[HSE06 on r2SCAN geometries] amorphous mixed oxide of indium, gallium and zinc in the atomic proportions 1:1:4, Zn atom (bonded to 4 O; 3.89 Å from the defect) at an O vacancy (charge +2; the missing O was bonded to 4 Zn; nearest metals Zn at 1.9 Å, Zn at 2.0 Å, Zn at 2.2 Å, Zn at 2.5 Å and Zn at 3.4 Å) (remark: such values missed their lab check; a learned potential made the glass; includes a lasting rearrangement of the glass): ⁶⁷Zn C_Q = 12.1 MHz
[LAK on r2SCAN geometries] amorphous mixed oxide of indium, gallium and zinc in the atomic proportions 5:1:6, Zn atom (bonded to 4 O; 2.41 Å from the defect) at interstitial H (charge -1; as a hydroxyl; nearest metals Zn at 2.4 Å, In at 2.4 Å, Zn at 2.4 Å, In at 2.5 Å and Zn at 2.9 Å) (remark: such values missed their lab check; a learned potential made the glass; the structure isn't a minimum in HSE06; it may ionize in a larger cell; metals trap two of the electrons, and in HSE06 such forms are almost never as stable as charge +1): ⁶⁷Zn C_Q = -19.3 MHz
[r2SCAN] amorphous gallium-zinc oxide (2:1 Ga:Zn), Zn atom (bonded to 4 O; 3.03 Å from the defect) at an O vacancy (charge +2; the missing O was bonded to 3 Ga and 1 Zn; nearest metals Ga at 2.4 Å, Ga at 2.4 Å, Ga at 2.5 Å, Zn at 2.7 Å and Zn at 3.0 Å) (remark: such values missed their lab check; a learned potential made the glass; includes a lasting rearrangement of the glass): ⁶⁷Zn C_Q = 19.7 MHz, η (EFG) = 0.33
[r2SCAN] amorphous gallium-zinc oxide (1:5 Ga:Zn), Zn atom (bonded to 4 O; 3.76 Å from the defect) at an O vacancy with one H 2.6 Å away (charge -1; as H on metal; the missing O was bonded to 1 Ga and 2 Zn; the metals nearest to the vacant site are Zn at 1.4 Å, Zn at 1.5 Å, Zn at 1.8 Å, Ga at 2.5 Å and Zn at 2.9 Å) (remark: such values missed their lab check; a learned potential made the glass; it may ionize in a larger cell; metals trap two of the electrons, and in HSE06 such forms are almost never as stable as charge +1): ⁶⁷Zn C_Q = 13.1 MHz, η (EFG) = 0.35
[LAK on r2SCAN geometries] low-density amorphous structure of InGaZnO4 at 4.75 grams per cubic centimetre, Zn atom (bonded to 4 O; 3.71 Å from the defect) at an O vacancy with one H 4.1 Å away (charge +1; as H on metal; the missing O was bonded to 2 Ga and 1 Zn; the metals nearest to the vacant site are Zn at 2.0 Å, Ga at 2.5 Å, Ga at 3.3 Å, In at 3.6 Å and In at 3.7 Å) (remark: such values missed their lab check; a learned potential made the glass; includes a lasting rearrangement of the glass; the sign means little, as η is near 1): ⁶⁷Zn C_Q = -28.3 MHz
[LAK on r2SCAN geometries] amorphous indium-zinc oxide (1:3 In:Zn), Zn atom (bonded to 4 O; 3.71 Å from the defect) at an O vacancy holding one H (charge +1; as H on metal; the missing O was bonded to 4 Zn; nearest metals Zn at 1.9 Å, Zn at 2.0 Å, Zn at 2.1 Å, Zn at 2.7 Å and Zn at 3.4 Å) (remark: such values missed their lab check; a learned potential made the glass): ⁶⁷Zn C_Q = -24.2 MHz
[LAK on r2SCAN geometries] amorphous In-Zn oxide (In:Zn = 1:2), Zn atom (bonded to 4 O; 3.99 Å from the defect) at an O vacancy with one H 2.6 Å away (charge -1; as H on metal; the missing O was bonded to 2 In and 1 Zn; the metals nearest to the vacant site are Zn at 1.7 Å, In at 1.7 Å, In at 1.9 Å, In at 3.2 Å and Zn at 3.7 Å) (remark: such values missed their lab check; a learned potential made the glass; metals trap two of the electrons, and in HSE06 such forms are almost never as stable as charge +1): ⁶⁷Zn C_Q = 18.5 MHz
[LAK on r2SCAN geometries] amorphous mixed oxide of indium, gallium and zinc in the atomic proportions 2:1:3, Zn atom (bonded to 4 O; 2.87 Å from the defect) at an O vacancy holding two H (charge +2; as one H on metal and a hydroxyl; the missing O was bonded to 4 In; nearest metals In at 2.2 Å, In at 2.2 Å, In at 2.5 Å, Zn at 3.0 Å and In at 3.1 Å) (remark: such values missed their lab check; a learned potential made the glass; includes a lasting rearrangement of the glass; the sign means little, as η is near 1): ⁶⁷Zn C_Q = -22.8 MHz
[r2SCAN] amorphous indium-zinc oxide (1:5 In:Zn), Zn atom (bonded to 4 O; 3.86 Å from the defect) at interstitial H (charge -1; as a hydroxyl; nearest metals Zn at 2.4 Å, Zn at 2.5 Å, Zn at 2.7 Å, Zn at 2.8 Å and In at 2.8 Å) (remark: such values missed their lab check; a learned potential made the glass; it may ionize in a larger cell; metals trap two of the electrons, and in HSE06 such forms are almost never as stable as charge +1; includes a lasting rearrangement of the glass): ⁶⁷Zn C_Q = 18.9 MHz, η (EFG) = 0.34
[HSE06 on r2SCAN geometries] amorphous mixed oxide of indium, gallium and zinc in the atomic proportions 4:2:3, Zn atom (bonded to 4 O; 3.39 Å from the defect) at an O vacancy with one H 3.7 Å away (charge -1; as H on metal; the missing O was bonded to 1 In, 1 Ga and 2 Zn; the metals nearest to the vacant site are Zn at 1.6 Å, In at 2.0 Å, In at 2.2 Å, Zn at 2.3 Å and Ga at 3.0 Å) (remark: such values missed their lab check; a learned potential made the glass; it may ionize in a larger cell; metals trap two of the electrons, and in HSE06 such forms are almost never as stable as charge +1; the sign means little, as η is near 1): ⁶⁷Zn C_Q = -15.3 MHz
[HSE06 on r2SCAN geometries] amorphous gallium-zinc oxide (1:2 Ga:Zn), Zn atom (bonded to 4 O; 3.30 Å from the defect) at an O vacancy holding two H (charge +2; as one H on metal and a hydroxyl; the missing O was bonded to 1 Ga and 3 Zn; nearest metals Zn at 1.7 Å, Zn at 2.0 Å, Zn at 2.9 Å, Ga at 3.0 Å and Zn at 3.1 Å) (remark: such values missed their lab check; a learned potential made the glass; includes a lasting rearrangement of the glass): ⁶⁷Zn C_Q = -25.9 MHz
[r2SCAN] amorphous In-Ga-Zn oxide (In:Ga:Zn = 1:1:2), Zn atom (bonded to 5 O at 1.97 to 2.18 Å), defect-free, quenched sample 7 (remark: such values missed their lab check; a learned potential made the glass): ⁶⁷Zn C_Q = 18.8 MHz, η (EFG) = 0.58
[r2SCAN] amorphous gallium-zinc oxide (5:1 Ga:Zn), Zn atom (bonded to 4 O; to 5 O without the defect; 3.56 Å from the defect) at an O vacancy holding one H (charge -1; as H on metal; the missing O was bonded to 3 Ga; nearest metals Ga at 1.8 Å, Ga at 1.8 Å, Ga at 1.9 Å, Zn at 3.6 Å and Ga at 3.6 Å) (remark: such values missed their lab check; a learned potential made the glass; metals trap two of the electrons; the sign means little, as η is near 1): ⁶⁷Zn C_Q = -22.3 MHz, η (EFG) = 0.90
[r2SCAN] amorphous mixed oxide of indium, gallium and zinc in the atomic proportions 4:1:1, Zn atom (bonded to 4 O at 1.97 to 2.10 Å), quenched, defect-free, sample ID 6 (remark: such values missed their lab check; a learned potential made the glass): ⁶⁷Zn C_Q = 20.1 MHz, η (EFG) = 0.56
[HSE06 on r2SCAN geometries] amorphous In-Ga-Zn oxide (In:Ga:Zn = 1:4:1), Zn atom (bonded to 5 O; 3.97 Å from the defect) at an O vacancy holding one H (charge +1; as H on metal; the missing O was bonded to 3 Ga and 1 Zn; nearest metals Ga at 1.8 Å, Ga at 2.0 Å, Ga at 2.4 Å, Zn at 2.6 Å and Ga at 3.6 Å) (remark: such values missed their lab check; a learned potential made the glass): ⁶⁷Zn C_Q = 17.1 MHz
[LAK on r2SCAN geometries] amorphous mixed oxide of indium, gallium and zinc in the atomic proportions 1:3:6, Zn atom (bonded to 4 O; 2.88 Å from the defect) at interstitial H (charge -1; as H on metal; nearest metals Zn at 1.7 Å, Ga at 1.9 Å, Zn at 2.1 Å, Ga at 2.4 Å and Zn at 2.9 Å) (remark: such values missed their lab check; a learned potential made the glass; usually not the lowest form at this charge): ⁶⁷Zn C_Q = -16.1 MHz
[r2SCAN] amorphous Ga-Zn oxide (Ga:Zn = 1:1), Zn atom (bonded to 4 O; 2.60 Å from the defect) at interstitial H (charge -1; as a hydroxyl; nearest metals Ga at 2.5 Å, Zn at 2.6 Å, Zn at 2.7 Å, Ga at 2.7 Å and Ga at 3.6 Å) (remark: such values missed their lab check; a learned potential made the glass; metals trap two of the electrons; includes a lasting rearrangement of the glass): ⁶⁷Zn C_Q = -18.8 MHz, η (EFG) = 0.48
[HSE06 on r2SCAN geometries] amorphous indium-zinc oxide (1:1 In:Zn), Zn atom (bonded to 4 O; 3.62 Å from the defect) at an O vacancy (charge 0; the missing O was bonded to 1 In and 2 Zn; nearest metals Zn at 1.7 Å, In at 1.8 Å, Zn at 2.3 Å, Zn at 3.4 Å and Zn at 3.5 Å) (remark: such values missed their lab check; a learned potential made the glass; the structure isn't a minimum in HSE06): ⁶⁷Zn C_Q = -28.4 MHz